First-principles data

orthorhombic LaPtAu3 in Imm2, #44
functional: HSE06
remark: doubtful: the cell and its end members may not have kept one structure
formation energy referenced to the I4/mmm phases of LaAu4 and LaPt4: -17.91 meV per atom

monoclinic Rb3KZn2Ge2 in Pm, #6
functional: r2SCAN
computed largest energy gap near the Fermi level: 0.664 eV
computed gap between the highest occupied and lowest unoccupied levels: 0.664 eV

monoclinic K3LaF6 in C2/m, #12
functional: SevenNet-l3i5 (machine-learned potential)
G_Hill: 11.64 GPa
VRH-averaged elastic modulus E: 30.46 GPa
Poisson's ratio (Voigt–Reuss–Hill average): 0.308
vL (polycrystal): 3.826 km s⁻¹
speed of sound (shear waves, polycrystal): 2.015 km s⁻¹
ΘD (elastic): 241.5 K

Nb6AlGaC2 in Amm2
functional: SOGGA
mean density of states in a window of roughly ±0.4 eV centred on EF: 0.456 states/eV per atom

orthorhombic Rh2Si in Pnma, #62, (100) surface, d_slab = 5.4 Å
functional: r2SCAN
mean density of states in a window of roughly ±0.2 eV centred on EF: 0.681 states/eV per atom

trigonal RbLiTeCl6 in P312, #149, neutral native Li interstitial, cell size N_atoms = 27
functional: r2SCAN
largest host-atom relaxation distance: 0.275 Å

tetragonal Zr5AlPb2 in I4/mcm, #140, (101) surface, d_slab = 9.9 Å
functional: HSEsol
mean density of states in a window of roughly ±0.2 eV centred on EF: 0.747 states/eV per atom

triclinic YHf2Zr3N6 in P-1, #2, neutral native N interstitial, cell size N_atoms = 36
functional: PBEsol
mean density of states in a window of roughly ±0.4 eV centred on EF: 0.264 states/eV per atom

cubic Y3Cu3Sb4 in I-43d, #220, As replacing Sb, 1 in every 16 substituted
functional: HSE06
substitution energy: -0.11 eV

orthorhombic ZnSe in Pmmn, #59, (100) surface, d_slab = 6.0 Å
functional: r2SCAN
γ_surf: 0.41 J m⁻²
measured: ZnSe (F-43m): surface energy = 0.6 J/m² ((110) face, fracture energy, fracture experiments)

FeRh4Si2 in R-3m, (10-11) surface, 3.5 Å film
functional: r2SCAN
total magnetic moment per atom: 0.71 μB per atom

Sn2Pt3S2Se8 in P3m1, P substituting for S (next to 3 Pt), 1 in 6
functional: HSE06+D3(BJ)
mean density of states in a window of roughly ±0.4 eV centred on EF: 0.092 states/eV per atom

Sn4GeS5Se5 in Cm, sheet, 1 layer
functional: PBEsol+D3(BJ)
remark: doubtful
ionization potential: 6.19 eV

orthorhombic AgAlSnSe4 in Imma, #74, Br replacing Se (next to 1 Ag, 2 Al and 1 Sn), 1 in every 16 substituted
functional: SCAN
remark: doubtful: it includes the strain energy of another functional's geometry
substitution energy: -0.37 eV

monoclinic Pt4SSe4Te3 in Pm, #6, neutral vacant Pt site (site 3 of 4), cell size N_atoms = 24
functional: MVS
mean density of states in a window of roughly ±0.4 eV centred on EF: 0.245 states/eV per atom

Co3Pd2Ni3 in P3m1
functional: SevenNet-l3i5 (machine-learned potential)
G_Hill: 72.22 GPa
VRH-averaged elastic modulus E: 197.6 GPa
C11: 349.0 GPa
C12: 210.4 GPa
C13: 177.5 GPa
C33: 418.1 GPa

tetragonal ZrVPt6 in P4/mmm, #123, neutral vacant vanadium site, 32-atom supercell, referenced to the pure elements
functional: r²SCAN+D3(BJ)
formation energy: 2.16 eV

cubic K2LaO6I in Fm-3m, #225, N replacing O, doped with 16.7% nitrogen
functional: HSE06
computed largest energy gap near the Fermi level: 2.005 eV
computed gap between the highest occupied and lowest unoccupied levels: 0.000 eV
total spin magnetic moment of the cell: 1 μ_B
max. atomic spin moment ms: 0.731 μ_B

tetragonal La8PtPd5 in I-4, #82, neutral vacant Pd site (site 1 of 2), 28-atom supercell, referenced to the pure elements
functional: optB88-vdW
remark: doubtful: it includes the strain energy of another functional's geometry
formation energy: 1.96 eV

ZnBi2O4 in C2/m
functional: PBEsol
remark: doubtful: two programs disagree under PBEsol
lowest Γ-point phonon frequency excluding acoustic modes (imaginary reported as negative): 14.62 cm^-1

orthorhombic Ga5Al3AsSb7 in Pmm2, #25, Si replacing Al (site 2 of 3), 1 in every 6 substituted
functional: r2SCAN
remark: doubtful
substitution energy: 1.30 eV

cubic Mn2As in F-43m, #216, (110) surface, d_slab = 3.9 Å
functional: PBEsol
remark: doubtful
mean NN distance: 2.301 Å
slab thickness between the outermost nuclei: 2.193 Å
minimum interatomic distance: 2.252 Å

monoclinic Mo3Al8 in C2/m, #12, Ti replacing Mo (12-fold site), 1 in every 9 substituted
functional: r²SCAN+rVV10
mean density of states in a window of roughly ±0.4 eV centred on EF: 0.330 states/eV per atom

hexagonal Hf5In in P-62m, #189, (10-10) surface, d_slab = 18.8 Å
functional: LDA
E_vac − EF: 2.94 eV